Calculated properties

We ran DFT (PBEsol) on Ta4Nb4MnFe (space group Cmmm) and found that its min. optical phonon freq. at Γ (imag. as negative) is 74.17 cm^-1.
When NiB4 (space group R-3m) (under biaxial strain of +1% in the (0001) plane) is calculated with DFT (PBEsol), the min. optical phonon freq. at Γ (imag. as negative) is 284.7 cm^-1.
When Cs2GeCl5I (space group I4mm) (under biaxial strain of -0.75% in the (110) plane) is calculated with r2SCAN meta-GGA, the static k value is 6.4.
When MoW2B6 (space group R-3m) is calculated with DFT (PBEsol), the E_f is -0.21 eV/atom.
When HfMoN (space group P4/nmm) is calculated with optB88-vdW, the E_f is -1.40 eV/atom.
When Sc5C3N (space group P63mc) is calculated with PET-MAD-S 1.6 (machine-learned potential), the atomic volume is 15.6 A^3/atom.
When HfZr2S2Se2Te2 (space group Cm) (under biaxial strain of +2.4% in the (001) plane) is calculated with HISS (remark: doubtful), the calculated bandgap is 0.41 eV.
We ran r2SCAN+SOC on TiMo2Si2C5 (space group R3m) and found that its atomic volume is 11.8 A^3/atom.
When ordered Zn0.25Cd0.75AlAsO (space group P1) is calculated with HSE06 hybrid DFT, the highest Γ-point phonon frequency of the simulation cell is 684.1 cm^-1 and the mixing energy relative to ZnAlAsO and CdAlAsO in the Pca21 structure is -0.844 meV/atom.
We ran AK13 on NaAcSbH (space group P-6m2) (remark: doubtful) and found that its orientationally averaged electronic relative permittivity ε_r,∞ is 8.995 and its mean long-wavelength refractive index is 2.999.
We ran PET-OMAD-S (machine-learned potential) on NiRhSi4 (space group P4/mmm) and found that its Hill-averaged shear modulus G_H is 54.29 GPa, its Hill-averaged Young's modulus is 146.4 GPa, its highest Γ-point phonon frequency of the simulation cell is 420.9 cm^-1, its mixing energy relative to NiSi2 and RhSi2 in the Fm-3m structure is -30.16 meV/atom, its ν (Hill average) is 0.348 and its polycrystalline longitudinal elastic wave velocity v_l is 6.537 km/s.
When ZnPbP2 (space group I-42d) (+3% biaxial strain in the (001) plane, other dimensions held) is calculated with DFT (PBEsol), the energy difference ΔE with respect to the unstrained lattice is 17.51 meV/atom and the average in-plane normal stress (+ tensile, − compressive) is 3.725 GPa.
When ordered Hg0.75Zn0.25Se0.25Te0.75 (space group Pmm2) (under biaxial strain of +0.8% in the (001) plane) is calculated with PET-OMAD-S (machine-learned potential) (remark: without LO-TO splitting), the highest optical phonon frequency at Γ is 179 cm^-1.
We ran HSE06 hybrid DFT on omega-molybdenum (remark: without LO-TO splitting) and found that its highest optical phonon frequency at Γ is 182 cm^-1.
We ran HISS+SOC on ordered Mg0.25Zn0.75S0.5Te0.5 (space group Pm) and found that its calculated lowest direct bandgap is 1.956 eV and its hole effective mass (harmonic mean over directions) is 0.379 m₀.
When ordered Mg0.2Cd0.8Se0.4Te0.6 (space group I-4m2) is calculated with MS-B86bl, the hole effective mass (harmonic mean over directions) is 0.255 m₀.